First-principles data

Crystal & Case & Theory & Remark & Result \\
\hline
gas-phase reaction Co(EtCp)2 + HF → Co(EtCp)F + EtCpH & - & PBE0-D3(BJ) & a ground state's spin is unsure & imaginary frequency of the transition state (absolute value) 839 1/cm; F···H separation in the TS structure for the bond undergoing scission 1.164 Å; Co···C separation in the TS structure for the bond undergoing scission 3.128 Å; length of the incipient C-H bond at the first-order saddle point 1.388 Å; length of the incipient Co-F bond at the first-order saddle point 1.918 Å \\
wurtzite AlN co-doped with Ca (8.33% of cation sites) and Ti (8.33% of cation sites) & (0001) film at +2% biaxial strain, one quasi-random Al40Ca4Ti4N48 cell & r2SCAN meta-GGA & not checked against measurements & longitudinal sound velocity v_33^D 9.51 km/s \\